Computed values

crystal; system; functional; remark; result
methylated a-SiO2 representing SiOCH, with surface densities of 2.8 nm⁻² for Si-CH3 and 1.4 nm⁻² for OH; "reaction C2H3O2* + HCl → AcOH + Cl* at a full inhibitor layer of acetic acid (bound by AcOH + OH* → C2H3O2* + H2O; 0.7 per nm²), 1.45 nm² cell, gas at 10 Pa"; transition-state theory on optB88-vdW//r2SCAN+rVV10; "r2SCAN+rVV10 missed its lab check on layers' densities and losses; one patch of a glass that a learned potential made; the slab may have a lower form"; log10[k_des(product) (s⁻¹)] at 250 °C 12.1
TiN(111), with a full layer of O in the places of the next N, and H on one O in three, carrying the product of O-H* + MoCp2H2 → O-MoH(C5H5)2* + H2; reaction MoH(C5H5)2* + H2 → MoH2(C5H5)* + CpH, 0.93 nm² cell; r2SCAN+rVV10; "not checked against measurements; from a constrained structure, not a true saddle; the precursor's own reaction is doubtful; the reference surface relaxed to a lower form"; "activation barrier from the adsorbed state 1.26 eV; ΔETS (vs. separated reactants) 1.14 eV"
bare W(110) slab; "(cyclopentadienyl)tris(dimethylamido)hafnium adsorbed on a full inhibitor layer of butyltrihydroxysilane (bound by Si(nBu)(OH)3 → SiC4H11O3* + ½ H2; 5.4 per nm²), less one molecule per cell,, 1.48 nm² cell, gas at 10 Pa"; transition-state theory on r2SCAN+rVV10; "not checked against measurements; the reference layer relaxed to a lower form; with estimated vibrations"; lg θeq for molecular adsorption at 250 °C, with no reactions considered -8.9
amorphous HfO2 surface with an OH density of 6.7 nm⁻²; "reaction O-H* + HfCl4 → O-HfCl3* + HCl at a full inhibitor layer of methanethiol (bound by MeSH + OH* → CH3S* + H2O; 3.3 per nm²), 1.19 nm² cell"; r2SCAN+rVV10; one patch of a glass that a learned potential made; "d(H–Cl) of the reacting pair at the TS 2.12 Å; d(Hf–O) of the reacting pair at the TS 2.91 Å; d(O–H) of the reacting pair at the TS 0.98 Å; d(Hf–Cl) of the reacting pair at the TS 2.44 Å"
amorphous Al2O3 surface with an OH density of 7.2 nm⁻²; "diethylzinc adsorbed on a full inhibitor layer of (dimethylamino)trimethylsilane (bound by SiMe3(NMe2) + H* → SiC3H9* + C2H7N; 2.7 per nm²), 1.11 nm² cell"; transition-state theory on rev-vdW-DF2//r2SCAN+rVV10; "not checked against measurements; one patch of a glass that a learned potential made; the slab has a lower form; with estimated vibrations"; "Arrhenius activation energy Ea,des for desorption of the intact molecule, T = 250 °C 0.51 eV; lg(k_des/s⁻¹), molecular desorption, T = 150 °C 10.9; lg(k_des/s⁻¹), molecular desorption, T = 250 °C 12.1; lg(k_des/s⁻¹), molecular desorption, T = 350 °C 12.9"
bare Cu(111) slab; "reaction RuCpEt(CO)2 → Ru(C5H5)Et(CO)* + CO* (RuCpEt(CO)2 = dicarbonyl(cyclopentadienyl)(ethyl)ruthenium) at a full inhibitor layer of butanethiol (bound by BuSH → C4H9S* + ½ H2; 6.1 per nm²), less one molecule per cell,, 1.48 nm² cell, gas at 10 Pa"; transition-state theory on r2SCAN+rVV10; "not checked against measurements; the product can fall back, so it assumes a further step that takes 1 s; with estimated vibrations"; "log10 of the net rate per site in s⁻¹ at 150 °C, ignoring competing reactions -38.3; log10 of the net rate per site in s⁻¹ at 250 °C, ignoring competing reactions -33.7; log10 of the net rate per site in s⁻¹ at 350 °C, ignoring competing reactions -30.5"
bare Ru(0001) slab; "HfCl4 adsorbed on a full inhibitor layer of (dimethylamino)dimethyl(3,3,3-trifluoropropyl)silane (bound by SiMe2(C2H4CF3)(NMe2) → SiC7H15NF3* + ½ H2; 1.9 per nm²), less one molecule per cell,, 1.57 nm² cell"; transition-state theory on optB88-vdW//r2SCAN+rVV10; "not checked against measurements; with estimated vibrations"; "Arrhenius activation energy Ea,des for desorption of the intact molecule, T = 250 °C 2.68 eV; lg(k_des/s⁻¹), molecular desorption, T = 150 °C -14.3; lg(k_des/s⁻¹), molecular desorption, T = 250 °C -8.2; lg(k_des/s⁻¹), molecular desorption, T = 350 °C -4.1"
Si(100)-(2×1), with one H on each dimer atom, carrying the product of Si-H* + Ru(C6H6)(chd) → Si-Ru(C6H6)(chd·H)*; H2 adsorbed, 1.18 nm² cell; transition-state theory on rev-vdW-DF2//r2SCAN+rVV10; not checked against measurements; "lg(k_des/s⁻¹), molecular desorption, T = 150 °C 12.4; lg(k_des/s⁻¹), molecular desorption, T = 250 °C 12.4; lg(k_des/s⁻¹), molecular desorption, T = 350 °C 12.4; lg(k_des/s⁻¹), molecular desorption, T = 450 °C 12.4"
Mo(110), with half a layer of O in threefold hollows (2×1); "reaction MoO2Cl2 → MoO2Cl* + Cl* at a full inhibitor layer of aniline (bound by aniline → C6H6N* + ½ H2; 3.9 per nm²), 1.82 nm² cell, gas at 10 Pa"; transition-state theory on optB88-vdW//r2SCAN+rVV10; "not checked against measurements; from a constrained structure, not a true saddle; the inhibitors move aside, over an unknown barrier; the product can fall back, so it assumes a further step that takes 1 s; the top may be a constrained point on the way into the layer; with estimated vibrations"; "log10 of the net rate per site in s⁻¹ at 250 °C, ignoring competing reactions -18.1; log10 of the net rate per site in s⁻¹ at 400 °C, ignoring competing reactions -17.4; log10 of the net rate per site in s⁻¹ at 550 °C, ignoring competing reactions -16.8"